When Mn6Rh5Pt (Cmmm) is calculated with r2SCAN, the mean Bader charge (Mn) is 0.86 e, the mean Bader charge (Rh) is -0.79 e and the mean Bader charge (Pt) is -1.18 e.

When Ba$_2$BiF$_8$ (Imm2, no. 44) is calculated with r2SCAN, the mean Bader charge (Ba) is 1.74 e, the mean Bader charge (Bi) is 2.54 e and the mean Bader charge (F) is -0.75 e.

When C$_{14}$H$_{26}$CoO$_6$ (P$\bar{1}$, no. 2) is calculated with r2SCAN+rVV10, the mean Bader charge (Co) is 1.46 e, the mean Bader charge (H) is 0.08 e, the mean Bader charge (C) is 0.28 e and the mean Bader charge (O) is -1.21 e.

When CaY$_2$Se$_4$ (Pnma, no. 62) is calculated with r2SCAN+rVV10, the mean Bader charge (Ca) is 1.52 e, the mean Bader charge (Y) is 1.97 e and the mean Bader charge (Se) is -1.37 e.

When Cs$_3$MoS$_4$ (Pnma, no. 62) is calculated with r2SCAN+rVV10, the mean Bader charge (Cs) is 0.81 e, the mean Bader charge (Mo) is 1.52 e and the mean Bader charge (S) is -0.99 e.

We ran r2SCAN+rVV10 on SrZn$_3$Sb$_3$ (R$\bar{3}$, no. 148) and found that its mean Bader charge (Sr) is 1.41 e, its mean Bader charge (Zn) is 0.31 e and its mean Bader charge (Sb) is -0.78 e.

When YCuZn (C2/m, no. 12) is calculated with r2SCAN, the mean Bader charge (Y) is 1.62 e, the mean Bader charge (Cu) is -0.94 e and the mean Bader charge (Zn) is -0.68 e.

We ran r2SCAN on Sc$_2$Pt$_2$Zn (P4/mbm, no. 127) and found that its mean Bader charge (Sc) is 1.67 e, its mean Bader charge (Pt) is -1.69 e and its mean Bader charge (Zn) is 0.04 e.

We ran r2SCAN on Zr$_6$Ni$_{16}$Ga$_7$ (Fm$\bar{3}$m, no. 225) and found that its mean Bader charge (Zr) is 1.51 e, its mean Bader charge (Ni) is -0.57 e and its mean Bader charge (Ga) is 0.01 e.

When Sr2TiMoO6 (C2/m) is calculated with r2SCAN+U, the mean Bader charge (Sr) is 1.63 e, the mean Bader charge (Ti) is 2.37 e, the mean Bader charge (Mo) is 2.35 e and the mean Bader charge (O) is -1.33 e.

We ran r2SCAN on MnCu$_4$Zn$_7$ (P$\bar{1}$, no. 2) and found that its mean Bader charge (Mn) is 0.51 e, its mean Bader charge (Cu) is -0.20 e and its mean Bader charge (Zn) is 0.04 e.

When ScMgZn$_2$ (P6$_3$/mmc, no. 194) is calculated with r2SCAN, the mean Bader charge (Sc) is 1.43 e, the mean Bader charge (Mg) is 1.47 e and the mean Bader charge (Zn) is -1.45 e.

We ran r2SCAN on Na$_3$Cd$_2$RuO$_6$ (C2/m, no. 12) and found that its mean Bader charge (Na) is 0.87 e, its mean Bader charge (Cd) is 1.25 e, its mean Bader charge (Ru) is 2.10 e and its mean Bader charge (O) is -1.20 e.

We ran r2SCAN on CaPd (Cmcm, no. 63) and found that its mean Bader charge (Ca) is 1.34 e and its mean Bader charge (Pd) is -1.34 e.

We ran r2SCAN on SrTiNiP$_2$ (I$\bar{4}$m2, no. 119) and found that its mean Bader charge (Sr) is 1.46 e, its mean Bader charge (Ti) is 1.48 e, its mean Bader charge (Ni) is -0.11 e and its mean Bader charge (P) is -1.42 e.

When C16H24CaN6O10S4 (P-1) is calculated with r2SCAN+rVV10, the mean Bader charge (Ca) is 1.68 e, the mean Bader charge (C) is 0.17 e, the mean Bader charge (O) is -1.36 e, the mean Bader charge (N) is -0.98 e, the mean Bader charge (H) is 0.36 e and the mean Bader charge (S) is 1.61 e.

We ran r2SCAN+rVV10 on Y6Sn2SbSe3 (C2/m) and found that its mean Bader charge (Y) is 1.71 e, its mean Bader charge (Sn) is -1.94 e, its mean Bader charge (Sb) is -1.80 e and its mean Bader charge (Se) is -1.53 e.

When RaAgAmS$_3$ (C2/m, no. 12) is calculated with r2SCAN+rVV10, the mean Bader charge (Ag) is 0.39 e, the mean Bader charge (Ra) is 1.50 e, the mean Bader charge (Am) is 1.73 e and the mean Bader charge (S) is -1.20 e.

We ran r2SCAN+U on Ca$_3$Co$_2$O$_7$ (Cmc2$_1$, no. 36) and found that its mean Bader charge (Ca) is 1.59 e, its mean Bader charge (Co) is 1.67 e and its mean Bader charge (O) is -1.16 e.

We ran r2SCAN on CoNi$_2$Pt$_8$ (C2/m, no. 12) and found that its mean Bader charge (Co) is 0.76 e, its mean Bader charge (Ni) is 0.50 e and its mean Bader charge (Pt) is -0.22 e.

We ran r2SCAN on Sr$_2$Ni$_4$ZnAs$_3$ (P$\bar{4}$m2, no. 115) and found that its mean Bader charge (Sr) is 1.36 e, its mean Bader charge (Ni) is -0.16 e, its mean Bader charge (Zn) is 0.13 e and its mean Bader charge (As) is -0.73 e.

When Ti$_4$AlC$_2$ (Cmcm, no. 63) is calculated with r2SCAN, the mean Bader charge (Ti) is 1.34 e, the mean Bader charge (Al) is -1.25 e and the mean Bader charge (C) is -2.05 e.

When VFe$_5$Al$_4$ (P4/mmm, no. 123) is calculated with r2SCAN, the mean Bader charge (V) is 1.00 e, the mean Bader charge (Fe) is -1.24 e and the mean Bader charge (Al) is 1.30 e.

We ran r2SCAN on GaHf$_6$N$_3$ (P2$_1$/m, no. 11) and found that its mean Bader charge (Ga) is -1.57 e, its mean Bader charge (Hf) is 1.24 e and its mean Bader charge (N) is -1.96 e.

We ran r2SCAN on HfRhIrAl (F$\bar{4}$3m, no. 216) and found that its mean Bader charge (Hf) is 1.79 e, its mean Bader charge (Rh) is -1.32 e, its mean Bader charge (Ir) is -2.32 e and its mean Bader charge (Al) is 1.84 e.

We ran r2SCAN on Cu$_3$Au$_2$Zn$_2$ (C2/m, no. 12) and found that its mean Bader charge (Cu) is 0.08 e, its mean Bader charge (Au) is -0.46 e and its mean Bader charge (Zn) is 0.34 e.

When MgIn$_4$Ga$_4$ (I4/mmm, no. 139) is calculated with r2SCAN, the mean Bader charge (Mg) is 1.44 e, the mean Bader charge (In) is -0.16 e and the mean Bader charge (Ga) is -0.20 e.

When RuRh4In5 (P4/mmm) is calculated with r2SCAN, the mean Bader charge (Ru) is -0.63 e, the mean Bader charge (Rh) is -0.68 e and the mean Bader charge (In) is 0.67 e.

We ran r2SCAN on InSb(P2O7)2 (Pna21) and found that its mean Bader charge (In) is 2.20 e, its mean Bader charge (Sb) is 3.29 e, its mean Bader charge (P) is 3.91 e and its mean Bader charge (O) is -1.51 e.

When CuAg$_2$Au (P4/nmm, no. 129) is calculated with r2SCAN, the mean Bader charge (Cu) is 0.27 e, the mean Bader charge (Ag) is 0.09 e and the mean Bader charge (Au) is -0.45 e.

When RbAlF4 (P4/mbm) is calculated with r2SCAN, the mean Bader charge (Rb) is 0.92 e, the mean Bader charge (Al) is 2.65 e and the mean Bader charge (F) is -0.89 e.

When Ti$_2$Ru$_3$Sn (P4/mmm, no. 123) is calculated with r2SCAN, the mean Bader charge (Ti) is 1.48 e, the mean Bader charge (Ru) is -1.17 e and the mean Bader charge (Sn) is 0.55 e.